{"formula": "amorphous oxide of In and Zn in the atomic ratio 1:2", "case": "48 Zn atoms, melt-quench model no. 7, without defects", "xc": "r2SCAN", "remark": "not checked against measurements; a learned potential made the glass", "average initial-state Zn 1s binding energy shift of the 36 atoms coordinated by 4 O, relative to the average over all Zn atoms [eV]": 0.00, "average initial-state Zn 1s binding energy shift of the 10 atoms coordinated by 5 O, relative to the average over all Zn atoms [eV]": -0.11}